First-principles data

Formula  Case  Method  Remark  Oxygen-17 quadrupolar coupling C_Q [MHz]
amorphous InGaZnO4  O atom (bonded to 1 In, 1 Ga and 2 Zn; to 1 In, 1 Ga and 1 Zn without the defect; 2.76 Å from the defect) at an O vacancy (charge 0; the missing O was bonded to 1 In and 3 Zn; nearest metals In at 1.6 Å, Zn at 1.8 Å, Zn at 2.2 Å, Zn at 2.6 Å and In at 3.2 Å)  HSE06 on r²SCAN geometries  such values missed their lab check; a learned potential made the glass  3.44